freestanding HfO$_2$ membrane with (100) faces and 6 cation layers, derived from the polar oIII polymorph (Pca2_1), polar axis: c, biaxial strain: -1.5%, adsorbates: none by r2SCAN+rVV10 (remark: not checked against measurements; the k-mesh can miss a band edge) → ionisation potential averaged over the two faces 7.82 eV, E$_{vac}$ − E$_{CBM}$ averaged over both faces 3.45 eV, calculated energy gap (counting any surface states) 4.38 eV
M-phase (P21/c) ZrO$_2$ ($\bar{1}$11) film with 2 layers of metal ions and vacuum on both sides, H$_2$O coverage of 4 per 44 Å² on each side by one-shot HSE06 on r2SCAN+rVV10 orbitals and geometries (remark: not checked against measurements; some molecules are loosely bound and turn easily; sensitive to the arrangement of H; the k-mesh can miss a band edge) → ionisation potential averaged over the two faces 6.37 eV, E$_{vac}$ − E$_{CBM}$ averaged over both faces 0.69 eV, calculated energy gap (counting any surface states) 5.68 eV
M-phase (P21/c) Hf$_{0.5}$Zr$_{0.5}$O$_2$ (110) film with 6 layers of metal ions and vacuum on both sides, Hf and Zr ordered on alternating planes, unpassivated by HSE06 on r2SCAN+rVV10 geometries (remark: not checked against measurements; the k-mesh can miss a band edge) → ionisation potential averaged over the two faces 6.68 eV, E$_{vac}$ − E$_{CBM}$ averaged over both faces 1.56 eV, calculated energy gap (counting any surface states) 5.12 eV